- silicon-I: LC-ωPBE (remark: doubtful: it includes the strain energy of another functional's geometry) energy relative to the P43212 phase -232.1 meV per atom